Simulation summary

Compound  Case  Functional  Remark  Result
the aqueous cleavage of the Si-O bond of SiF3-OGe(OH)3 (a cluster model of SiGe's oxide) by H3PO4  3 further explicit waters, etchant at 1 mol/L, an alternative to the lowest path found, associative path  PBE0-D3(BJ)/SMD//B3LYP-D4  this method missed its lab check  Gibbs energy barrier at 25 °C (largest rise from the reactants or any minimum reached first) 48.6 kJ/mol
ethylenediamine-assisted hydrolysis of the Si–O bond in Si(OH)3-OSiH3 (SiO2 cluster model) in aqueous solution  3 additional explicit H₂O, etchant at 1 mol L⁻¹, alternative pathway (associative) rather than the lowest found  ωB97M-V/SMD//B3LYP-D4  this method missed its lab check  Gibbs energy barrier at 25 °C (largest rise from the reactants or any minimum reached first) 56.5 kJ/mol
aqueous-phase scission of the gallium–nitrogen bond in Ga(OH)2(H2O)-NHGa(OH)2(H2O) (a molecular model for GaN) by NH3  plus 3 explicit H2O, etchant conc. 1 M, route beginning with attachment of the incoming group to the metal  LC-ωPBE-D3(BJ)/SMD//B3LYP-D4  this method missed its lab check; the metal has fewer neighbors than in many solids, so may react far more easily than its film; the metal may hold too few waters; ωB97M-V's barriers on metals are below measured ones; forms with a further bridge, which can be much lower, were left out  Gibbs energy barrier at 25 °C (largest rise from the reactants or any minimum reached first) 64.4 kJ/mol; log10 of the Eyring rate per bond in s⁻¹ (25 °C, 1 mol/L of etchant) 1.5
aqueous cleavage of the Si-F bond of Si(OSiH3)3-F (a cluster model of fluorinated SiO2) by water (helped by NH4⁺)  3 added explicit waters, c(etchant) = 1 mol/L, along the associative path  LC-ωPBE-D3(BJ)/SMD//B3LYP-D4  this method missed its lab check  Gibbs energy barrier at 25 °C (largest rise from the reactants or any minimum reached first) 80.0 kJ/mol; log10 of the Eyring rate per bond in s⁻¹ (25 °C, 1 mol/L of etchant) -1.2
the aqueous cleavage of the Si-Ge bond of Si(GeH3)2(OH)-GeH3 (a cluster model of SiGe) by HF  3 further explicit waters, etchant at 1 mol/L, associative path  LC-ωPBE-D3(BJ)/SMD//B3LYP-D4  this method missed its lab check; ωB97M-V's barriers for Ge and SiGe are far above those from measured etch rates  Gibbs energy barrier at 25 °C (largest rise from the reactants or any minimum reached first) 92.7 kJ/mol; log10 of the Eyring rate per bond in s⁻¹ (25 °C, 1 mol/L of etchant) -3.4
aqueous cleavage of the Si-C bond of Si(OH)3-C2H5 (a cluster model of a low-k film, as made or after a plasma) by OH⁻  3 added explicit waters, c(etchant) = 1 mol/L, along the associative path  ωB97M-V/C-PCM//B3LYP-D4  this method missed its lab check  Gibbs energy barrier at 25 °C (largest rise from the reactants or any minimum reached first) 135.2 kJ/mol; log10 of the Eyring rate per bond in s⁻¹ (25 °C, 1 mol/L of etchant) -10.9
aqueous-phase Si–N bond breaking by H3PO4 in silicon nitride modeled by the Si(OH)F2-NHSiH3 cluster  3 added explicit waters, c(etchant) = 1 mol/L, along the associative path  ωB97M-V/SMD//B3LYP-D4  this method missed its lab check; ωB97M-V's Si-N barriers are far below those from measured etch rates  Gibbs energy barrier at 25 °C (largest rise from the reactants or any minimum reached first) 32.7 kJ/mol; log10 of the Eyring rate per bond in s⁻¹ (25 °C, 1 mol/L of etchant) 7.1; log10 of the second-order Eyring rate constant per bond in L mol⁻¹ s⁻¹ (25 °C, dilute limit) 7.1
hydrolytic cleavage of the gallium–phosphorus bond of the GaP model compound GaCl2(H2O)-PH2 by H2O in an aqueous medium  hydrolytic cleavage in neat water with 3 additional explicit waters  ωB97M-V/SMD//B3LYP-D4  this method missed its lab check; the metal has fewer neighbors than in many solids, so may react far more easily than its film; the metal may hold too few waters; ωB97M-V's barriers on metals are below measured ones  Gibbs energy barrier at 25 °C (largest rise from the reactants or any minimum reached first) 63.8 kJ/mol; log10 of the Eyring rate per bond in s⁻¹ (25 °C, in pure water) 1.6